Simulation summary

Formula & Space group & Method & K$_0$ [GPa] \\
\hline
LiTiIrSn & F-43m & DFT (PBEsol) & 157 \\
Cu$_2$SiS$_3$ & Imm2 & PET-OMat-S (machine-learned potential) & 79 \\